{"compound": "Cr5S8 (11-1) surface", "space_group": "C2/m", "system": "S termination above S and Cr", "method": "DFT-r2SCAN", "displacement of surface sulfur atoms away from the middle of the slab [Å]": 0.03}
{"compound": "TaAlO4", "space_group": "Pbcn", "system": "Al_i defect", "method": "r2SCAN with HSE06 band edges", "remark": "further charges may be stable", "number of unpaired electrons (q = +3)": 0.00, "number of unpaired electrons (q = +2)": 1}
{"compound": "Al12Mn", "space_group": "Im-3", "system": "dilute Si impurity", "method": "DFT-r2SCAN", "remark": "it replaces Al", "enthalpy of dissolution per solute atom at saturation [eV]": 0.59, "ΔV on adding the solute [Å³ per solute atom]": -2.7}
{"compound": "orthorhombic W3Y2O12 (010) surface", "system": "2 O termination above 2 O, W and 2 W, from the bulk band edges", "method": "DFT-r2SCAN", "ionisation energy [eV]": 9.99}
{"compound": "NaS2", "space_group": "I-42d", "system": "hole self-trapping", "method": "DFT-r2SCAN", "polaron stabilization energy [eV]": 0.40, "level position above the VBM [eV]": 1.07, "energy cost of the lattice distortion [eV]": 0.67, "hopping energy barrier E_hop [eV]": 0.16}
{"compound": "diamond-cubic Si", "system": "migration of the F interstitial, 1- charge state", "method": "DFT-HSE06", "energy barrier for three-dimensional migration [eV]": 0.62}
{"compound": "Be2Ge2AsP3 (11-1) surface", "space_group": "C2", "system": "As termination above BeGe, from the bulk band edges", "method": "DFT-r2SCAN", "electron affinity (EA) [eV]": 4.30}
{"compound": "KDyS2", "space_group": "R-3m", "system": "P on S's site", "method": "r2SCAN+rVV10 with HSE06 band edges", "emission linewidth at 300 K for electron capture by the 0 charge state [eV]": 0.40}
{"compound": "perovskite KMgF3", "space_group": "Pm-3m", "system": "S on F's site", "method": "r2SCAN with HSE06 band edges", "remark": "further charges may be stable", "number of unpaired electrons (q = +3)": 0.00, "number of unpaired electrons (q = +2)": 1, "number of unpaired electrons (q = +1)": 2, "number of unpaired electrons (q = 0)": 1, "number of unpaired electrons (q = -1)": 0.00}
{"compound": "In2ZnCu2S5", "space_group": "Cm", "system": "V_S defect, site 2a at 0.5 0 0.77", "method": "r2SCAN with HSE06 band edges", "remark": "further charges may be stable", "(2+/0) CTL above the VBM [eV]": 0.09, "(2+/0) CTL below the CBM [eV]": 1.06}
{"compound": "NbCsB2O6", "space_group": "Pmn2_1", "system": "H_i defect", "method": "r2SCAN with HSE06 band edges", "0–0 transition energy for hole capture starting from charge state 0 [eV]": 3.66, "relaxation energy for hole capture in charge state 0 [eV]": 0.82, "average phonon energy ⟨ħω⟩ for hole trapping at a defect of charge 0 [meV]": 111, "classical nonradiative hole-trapping barrier (defect charge 0 before capture) [eV]": 2.47, "photoluminescence peak energy for radiative recombination of a valence-band hole with the defect in charge state 0 [eV]": 2.84, "free-to-bound emission linewidth at 300 K (hole capture in charge state 0) [eV]": 0.72}
{"compound": "BaGeO3", "space_group": "P2_12_12_1", "system": "O_i defect", "method": "DD-RSH-CAM", "(-/2-) CTL above the VBM [eV]": 4.86, "(-/2-) CTL below the CBM [eV]": 2.77}
{"compound": "CuPtLaCa (011) surface", "space_group": "Amm2", "system": "half a layer of La termination above Cu", "method": "DFT-r2SCAN", "work function Φ [eV]": 2.73}
{"compound": "Pt5Ba (10-11) surface", "space_group": "P6/mmm", "system": "half a layer of Pt termination above Pt and BaPt2", "method": "DFT-r2SCAN", "surface energy per unit area [J m⁻²]": 1.63}
{"compound": "stannite ZnCu2SiS4", "system": "Cu_Zn defect", "method": "DD-RSH-CAM", "(+/0) CTL above the VBM [eV]": 0.21, "donor ionization energy (+/0) [eV]": 2.96, "acceptor ionization energy (0/-) [eV]": 1.21, "(0/-) CTL below the CBM [eV]": 1.96}
{"compound": "Cu3NbSe2S2", "space_group": "Cmm2", "system": "Nb on Cu's site, site 2a at 0 0 0", "method": "r2SCAN with HSE06 band edges", "(2+/+) CTL above the VBM [eV]": 0.21, "(2+/+) CTL below the CBM [eV]": 2.11, "(+/0) CTL above the VBM [eV]": 1.12, "donor ionization energy (+/0) [eV]": 1.20, "acceptor ionization energy (0/-) [eV]": 1.95, "(0/-) CTL below the CBM [eV]": 0.37}
{"compound": "cubic HfP2O7 (100) surface", "space_group": "Pa-3", "system": "O termination above P", "method": "DFT-r2SCAN", "surface energy per unit area [J m⁻²]": 0.90}
{"compound": "VInO4", "space_group": "Cmcm", "system": "O_i defect, in the growth that favours it most", "method": "r2SCAN with HSE06 band edges", "formation energy in the +2 charge state with the Fermi level at the valence band maximum [eV]": 1.23, "formation energy in the +1 charge state with the Fermi level at the valence band maximum [eV]": 1.05, "formation energy in the 0 charge state with the Fermi level at the valence band maximum [eV]": 2.75, "formation energy in the -1 charge state with the Fermi level at the valence band maximum [eV]": 6.06, "formation energy in the -2 charge state with the Fermi level at the valence band maximum [eV]": 9.44}
{"compound": "LiSCN (100) surface", "space_group": "Pnma", "system": "S termination above C", "method": "DFT-r2SCAN", "isotropic surface stress f (tensile positive) [N/m]": 0.5}
{"compound": "orthorhombic NiTiSi", "system": "dilute Te impurity", "method": "DFT-r2SCAN", "remark": "it replaces Si; with a chemical potential of -1.8 eV for the replaced atom", "impurity solution energy relative to its pure element [eV]": -0.05}
{"compound": "RbVO2(SeO4)·3H2O (100) surface", "space_group": "P2_1", "system": "H termination above O and O, from the bulk band edges", "method": "DFT-r2SCAN", "ionisation energy [eV]": 7.27}
{"compound": "ZnCd2Se2S", "space_group": "Cmc2_1", "system": "Li_Zn defect", "method": "DFT-HSE06", "acceptor ionization energy (0/-) [eV]": 0.09, "(0/-) CTL below the CBM [eV]": 1.93}
{"compound": "Au2Se4O11", "space_group": "C2/c", "system": "N_O defect, site 8f at 0.1 0.01 0.5", "method": "r2SCAN with HSE06 band edges", "number of unpaired electrons (q = +3)": 0.00, "number of unpaired electrons (q = +2)": 1, "number of unpaired electrons (q = 0)": 1, "number of unpaired electrons (q = -1)": 0.00}
{"compound": "Sn2BF7", "space_group": "Pnma", "system": "neutral V_F defect, site 8d at 0.16 0.5 0.86, F-rich", "method": "r2SCAN+rVV10", "energy of formation [eV]": 4.93}